[HSE06] Cr₂Co in Fd3̄m, #227: D(E) averaged from about 0.2 eV below to about 0.2 eV above EF = 0.479 states/eV per atom
[r²SCAN+SOC] Sb₃Se₂ in R3̄m, #166, -3.6% equibiaxial strain in (0001), other strain components zero: D(E) averaged from about 0.2 eV below to about 0.2 eV above EF = 0.487 states/eV per atom, strain energy Es = 25.27 meV per atom, direction-averaged in-plane stress σip (positive for tension) = -4.342 GPa
[r²SCAN+SOC] Ti₂GaN in P6₃/mmc, #194, lattice fixed to that of Ti₂AlN: D(E) averaged from about 0.2 eV below to about 0.2 eV above EF = 0.401 states/eV per atom
[HISS] AgNi₄Zn₅ in P4/mmm, #123: D(E) averaged from about 0.2 eV below to about 0.2 eV above EF = 0.227 states/eV per atom
[r²SCAN] CTi₂ in P3̄m1, #164: D(E) averaged from about 0.2 eV below to about 0.2 eV above EF = 0.708 states/eV per atom, Fermi velocity averaged over the Fermi surface = 2.705 10⁵ m/s
[optB88-vdW] Ca₂FeCo₃Si₂P₂ in C2, #5, under biaxial strain of -2.4% in the (001) plane: D(E) averaged from about 0.2 eV below to about 0.2 eV above EF = 0.493 states/eV per atom, strain energy Es = 13.75 meV per atom, direction-averaged in-plane stress σip (positive for tension) = -6.582 GPa
[SCAN] Zr₄MgSn in I422, #97, lattice fixed to that of Zr₄AlSn: D(E) averaged from about 0.2 eV below to about 0.2 eV above EF = 0.928 states/eV per atom
[LDA] BaMgZn2 in Fm-3m: D(E) averaged from about 0.2 eV below to about 0.2 eV above EF = 0.686 states/eV per atom, Fermi velocity averaged over the Fermi surface = 4.063 10⁵ m/s
[r²SCAN] CaVB4 in P6/mmm: D(E) averaged from about 0.2 eV below to about 0.2 eV above EF = 0.393 states/eV per atom, intraband plasma frequency ωp (isotropic average) = 4.139 eV, ħω_p,ab = 4.621 eV, c-axis Drude plasma frequency = 2.947 eV, ⟨ρλ⟩ (orientational average) = 12.00 10⁻¹⁶ Ω m², ρ0λ within the basal plane = 10.07 10⁻¹⁶ Ω m²
[HISS+SOC] V₂NSb in P6₃/mmc, #194: D(E) averaged from about 0.2 eV below to about 0.2 eV above EF = 0.539 states/eV per atom
[optB88-vdW] cubic ScN, under biaxial strain of +1.5% in the (110) plane: D(E) averaged from about 0.2 eV below to about 0.2 eV above EF = 0.018 states/eV per atom, strain energy Es = 7.287 meV per atom, direction-averaged in-plane stress σip (positive for tension) = 6.672 GPa
[BEEF-vdW] BaSnZnSb₂ in Cmc2₁, #36, under an applied pressure of 1 GPa: D(E) averaged from about 0.2 eV below to about 0.2 eV above EF = 0.133 states/eV per atom
[r²SCAN] HfNi₅ in Cmmm, #65, lattice fixed to that of HfPd₅: D(E) averaged from about 0.2 eV below to about 0.2 eV above EF = 1.047 states/eV per atom, spin polarisation near the Fermi level = -62.95 %, maximum site-projected spin moment = 0.629 μ_B
[r²SCAN] TaRuCu₄ in F4̄3m, #216: D(E) averaged from about 0.2 eV below to about 0.2 eV above EF = 0.597 states/eV per atom, modulus of rigidity (Hill average) = 81.81 GPa, Young's modulus (Voigt–Reuss–Hill average) = 218.6 GPa, c11 = 364.4 GPa, c12 = 151.2 GPa, c44 = 68.47 GPa
[LDA] Ta7Cr in Cmmm: D(E) averaged from about 0.2 eV below to about 0.2 eV above EF = 1.211 states/eV per atom
[HSE12+SOC] NiCuAl2 in P3m1: D(E) averaged from about 0.2 eV below to about 0.2 eV above EF = 0.268 states/eV per atom, Fermi velocity averaged over the Fermi surface = 8.869 10⁵ m/s